Simulation summary

[r2SCAN+rVV10] TeSe [P212121]: tellurium 5s occupation number per atom = 1.9, Te 5s-band center vs. VBM (occupied states) = -11.15 eV, tellurium 5p occupation number per atom = 3.8, Te 5p-band center vs. VBM (occupied states) = -2.98 eV, selenium 4p occupation number per atom = 4.3, Se 4p-band center vs. VBM (occupied states) = -2.94 eV
[DFT-r2SCAN] Y6NiAs2 [P-62m]: stiffness coefficient c11 = 115 GPa, stiffness coefficient c12 = 45.6 GPa, stiffness coefficient c13 = 46.4 GPa, stiffness coefficient c33 = 107 GPa, stiffness coefficient c44 = 48.6 GPa
[r2SCAN+U shifted to the HSE06 gap] Co₃CrLi₃O₈ [C2/m]: calculated absorption onset relative to the band gap = 0.01 eV, direct-transition absorption onset at α = 10 × 10⁴ cm⁻¹ = 1.95 eV, α_dir(589 nm) = 20 per μm, maximum theoretical PV efficiency for a 0.5-micrometer-thick absorber (direct absorption only) = 25.9 %
[DFT-HSE06] Ce₂PaS₆Tl₂ [C2/m]: calculated E_g = 2.07 eV
[DFT-r2SCAN] PtSc₅Zn₄ [P4/mmm]: V/N = 18.3 Å3/atom
[DFT-r2SCAN] Ni₃Pt [Cmcm]: magnitude of the Ni spin magnetic moment with spin-orbit coupling = 0.87 μB, magnitude of the Pt spin magnetic moment with spin-orbit coupling = 0.41 μB, net μ_spin (SOC) = 2.81 μB per formula unit
[DFT-r2SCAN] Ga₃Pd₂Y [P6/mmm]: calculated E_g = 0.00 eV
[DFT-r2SCAN] GaNZr₂ [R3m]: zirconium 4d occupation number per atom = 2.8, Zr 4d-band center vs. E_F (occupied states) = -2.73 eV, gallium 4s occupation number per atom = 1.2, Ga 4s-band center vs. E_F (occupied states) = -6.03 eV, gallium 4p occupation number per atom = 2.2, Ga 4p-band center vs. E_F (occupied states) = -2.28 eV